Computed values

Within r2SCAN, orthorhombic Sr2Bi2O5 [Pnma] is found to have a cell volume per atom of 19.0 Å3/atom.

monoclinic LiZr4Zn7 [P2/m] was studied in r2SCAN, where its cell volume per atom equals 16.6 Å3/atom.

trigonal Pt2Ag [P-3m1] was studied in r2SCAN+D4, where its cell volume per atom equals 15.6 Å3/atom.

Within r2SCAN, TiTa2Sn2C2 [P-3m1] is found to have a cell volume per atom of 16.6 Å3/atom.